First-principles data

Ca-Ag-Au-In compound Ca2Ag3AuIn2 (P-4m2) | PBEsol | volume 20.7 Å³ per atom
LuCoPO (P4/nmm), -1.5% biaxial strain in the (001) plane | HSE06 | volume 13.6 Å³ per atom